Q: What does DFT-PBEsol give for monoclinic P21/c Hf₀.₅Zr₀.₅O₂ with 6.25% cation-site Sc doping and 1.56% of O sites vacant for charge compensation (coherent with the (111) plane of the polar phase at -2% biaxial strain, in its own most stable orientation, one SQS supercell (Hf₁₅Zr₁₅Sc₂O₆₃)) (remark: not checked against measurements; the monoclinic phase is strongly distorted)?
A: The energy referenced to the polar Pca21 film is -1.6 meV per formula unit.

Task: estimate the CCSD(T)//ωB97X-D3(BJ) result for the gas-phase ion-pair formation e⁻ + ReO(OMe) → ReO⁻ + OCH3⁺ (rearranged) + e⁻ (remark: not checked against measurements; some of this molecule's thresholds have a large triples correction).
Answer: minimum energy thermochemically required for the reaction at 0 K 10.21 eV